Computed values

At the HSE06 hybrid DFT level, MnCrSb2O8 [Cmmm] shows a sizes of the largest moments within atomic spheres (Mn) of 3.38 μB and a sizes of the largest moments within atomic spheres (Cr) of 2.45 μB.

According to HSE06 hybrid DFT, Sr3ScSn2O9 [P-3m1] has a sizes of the largest moments within atomic spheres (O) of 0.14 μB.

According to HSE06 hybrid DFT, LaNiNpO6 [P-31c] has a sizes of the largest moments within atomic spheres (Ni) of 1.69 μB.

At the HSE06 hybrid DFT level, CaIrO3-type NaNiF3 shows a sizes of the largest moments within atomic spheres (Ni) of 1.75 μB. When NaNiF3 (orthorhombic, Pnma) is measured, the ordered moment is 2 μB (for Ni, 4.2 K).